Calculated properties

rev-vdW-DF2 predicts that the band of the wag of CH2 bonded to C and three Ru (one mode per cell) at the reacting site before the step ZnEt* → Zn* + Et* (earlier: ZnEt2 dissociates at its bond to Et) on clean (0001) surface of ruthenium (1.0 nm² cell) (remark: not checked against measurements) has an infrared intensity (per cell, field normal to the surface) of 0.0 km/mol.

r²SCAN+rVV10 predicts that the band of the symmetric N-H stretch of NH2 bonded to N and Ru (one mode per cell) at the reacting site after the step O-Ru(EtCp)* + N2H4 → O-Ru(NHNH2)* + EtCpH (earlier: Ru(EtCp)(dmpd) binds at O-H and loses dmpd as Hdmpd; dmpd = 2,4-dimethylpentadienyl) on α-cristobalite SiO2(101) with 4.9 single silanols per nm² (1.6 nm² cell) (remark: not checked against measurements; the product may have lower forms) has an infrared intensity (per cell, field normal to the surface) of 0.7 km/mol.

rev-vdW-DF2 predicts that the band of the bend of OH bonded to two Hf (the lower in wavenumber of 2 such; 2 modes per cell) at the reacting site before the step O-H* + Si(nPr)Cl3 → O-Si(nPr)Cl2* + HCl on hydroxylated monoclinic HfO2(-111), with 2.3 terminal OH and 2.3 bridging OH per nm² (1.3 nm² cell) (remark: not checked against measurements) has an infrared intensity (per cell, field normal to the surface) of 49 km/mol.

r²SCAN+rVV10 predicts that the band of the antisymmetric C-H stretch of CH2 bonded to C and Zn (mixed with the antisymmetric C-H stretch of CH3 bonded to C; one mode per cell) at the reacting site after the step O-SiMe3* + ZnEt2 → O-ZnEt* + SiMe3Et (earlier: SiMe3(NMe2) binds at O-H and loses NMe2 as HNMe2) on hydroxylated α-Al2O3(0001), with 15.3 bridging OH per nm² (1.4 nm² cell) (remark: not checked against measurements; the product may have lower forms) has an infrared intensity (per cell, field normal to the surface) of 0.3 km/mol.

DFT-PBEsol predicts that the band of the symmetric C-H stretch of CH3 bonded to Al (the higher in wavenumber of 2 such; one mode per cell) at the reacting site before the step AlMe2* → AlMe* + Me* (earlier: AlMe3 monomer dissociates at its bond to Me) on a-InGaZnO$_4$, bare surface (1.2 nm² cell) (remark: not checked against measurements; one small patch, and a learned potential made the glass) has an infrared intensity (per cell, field normal to the surface) of 4.4 km/mol.

r²SCAN+rVV10 gives the band of the C-H stretch of CH bonded to three C (5 modes per cell) at the reacting site before the step C-H* + Hf(NMe2)4 → C-Hf(NMe2)3* + HNMe2 on diamond(111), with one H on each top C atom (0.9 nm² cell) (remark: not checked against measurements) an infrared intensity (per cell, field normal to the surface) of 73 km/mol.

r²SCAN+rVV10 predicts that the band of the Ir-H stretch of IrH bonded to 9 Ir (one mode per cell) at the reacting site after the step GeH4 → GeH3* + H* on bare Ir(111) (1.0 nm² cell) (remark: not checked against measurements; the product may have lower forms) has an infrared intensity (per cell, field normal to the surface) of 0.6 km/mol.

rev-vdW-DF2 gives the band of the bend of NH bonded to C and two Co (the 3rd highest in wavenumber of 3 such; one mode per cell) at the reacting site after the step aniline → NHPh* + H* (aniline dissociates at a bond to H) on bare Co(0001) (0.8 nm² cell) (remark: not checked against measurements; the product may have lower forms) an infrared intensity (per cell, field normal to the surface) of 1.7 km/mol.

DFT-PBEsol predicts that the band of the symmetric N-H stretch of NH2 bonded to Hf (the higher in wavenumber of 2 such; one mode per cell) at the reacting site after the step N-HfCl2(NH2)* + NH3 → N-HfCl(NH2)2* + HCl (earlier: HfCl4 binds at N-H and loses Cl as HCl, then NH3 replaces the grafted group's Cl with NH2, releasing HCl) on β-Si3N4(0001) with 6.0 NH2 and 6.0 NH per nm² (1.5 nm² cell) (remark: not checked against measurements; the product may have lower forms) has an infrared intensity (per cell, field normal to the surface) of 2.8 km/mol.

DFT-PBEsol gives the band of the symmetric Ge-H stretch of GeH2 bonded to two Ge (one mode per cell) at the reacting site after the step Ge2H6(g) → Ge2H5* + H* (at the two atoms of one dimer (bare Si and bare Ge)) on clean Si(001)-(2×1) surface (2.4 nm² cell) (remark: not checked against measurements; the product may have lower forms; rough, from few k-points) an infrared intensity (per cell, summed over both in-plane directions) of 100 km/mol.

r²SCAN+rVV10 gives the band of the umbrella of CH3 bonded to N (2 modes per cell) at the reacting site before the step NMe2* → MeN=CH2* + H* (earlier: NMe2 is adsorbed alone) on clean (110) surface of molybdenum (1.1 nm² cell) (remark: not checked against measurements) an infrared intensity (per cell, field normal to the surface) of 1.1 km/mol.

DFT-PBEsol predicts that the band of the antisymmetric B-H stretch of BH2 bonded to two Ge (one mode per cell) at the reacting site after the step BH3(g) → BH2* + H* (at the two atoms of one dimer (bare Ge and bare Ge)) on clean Ge(001)-2×1 (2.6 nm² cell) (remark: not checked against measurements; other bonds also changed, which the equation doesn't show; the product may have lower forms; rough, from few k-points) has an infrared intensity (per cell, summed over both in-plane directions) of 21 km/mol.

DFT-PBEsol gives the band of the bend of OH bonded to Si (the higher in wavenumber of 2 such; one mode per cell) at the reacting site after the step O-H* + SiMe3(NMe2) → O-SiMe3* + HNMe2 on 4H-SiC(0001), with one OH on each top Si atom (1.0 nm² cell) (remark: not checked against measurements; an idealized termination; the product may have lower forms) an infrared intensity (per cell, field normal to the surface) of 13 km/mol.